DFT results

[DFT (PBE)] aluminum oxide, (0001) thin film, ~9 Å thick, outermost Al replaced by Sc: ionisation energy = 2.84 eV
[DFT-LDA] (010) alpha-HGaO2 surface [Pnma], 6.0 Å thin film: ionisation energy = 7.73 eV
[r2SCAN+rVV10] SnPbO2 [Pmma], 2D sheet, 2L: ionisation energy = 4.41 eV
[HSE06+D3(BJ)] cubic KBH4 [F-43m], (110) surface, 4.7 Å film: ionisation energy = 7.67 eV
[HSE06@PBE] (010) β-NaFeO2-type zinc germanium nitride surface, 9.6 Å thin film: ionisation energy = 6.97 eV
[HSE06@PBE] RbAu [Pm-3m], (110) surface, 8.9 Å film: ionisation energy = 3.92 eV
[SCAN] (010) copper germanium selenide surface [Cc], 17.6 Å thin film: ionisation energy = 5.00 eV
[DFT (PBEsol)] (110) mercuric telluride surface [F-43m], 9.2 Å thin film: ionisation energy = 4.90 eV [expt.: HgTe (F-43m): ionisation energy 5.5 eV (photoelectric threshold)]
[DFT (PBE)] (11-20) KRbCl2 surface [R-3m], 9.0 Å thin film: ionisation energy = 5.58 eV
[DFT (PBEsol)] (11-20) Zn5S2Se2Te surface [R3m], 4.0 Å thin film: ionisation energy = 5.77 eV
[DFT (PBEsol)] BiSb3Te6, neutral missing tellurium atom (VTe) (site 4 of 6) in a sheet, 20 atoms/cell: ionisation energy = 4.52 eV
[DFT (PBE)] PtSnS4 [P2/m], 2D sheet, 2L: ionisation energy = 6.11 eV